Calculated properties

| Formula | Space group | Case | Theory | Remark | Distance from the H atom to its nearest neighbour, Hf (charge -4) [Å] | Distance from the H atom to its nearest neighbour, Hf (charge -5) [Å] |
|---|---|---|---|---|---|---|
| HfZrO4 | Cmmm | H_i | DD-RSH-CAM | this charge state isn't settled | 2.05 | 2.12 |